DFT results

AuGaOS in P3m1, on the lattice of AgGaOS | PW91 | electronic density of states near the Fermi level (within about 0.2 eV) 0.481 states/eV per atom
Hf₂ZrSe₆ in P3̄m1, +1.6% equibiaxial strain in (0001), other strain components zero | r2SCAN+rVV10 | theoretical smallest valence-to-conduction band gap at the same k-point 1.210 eV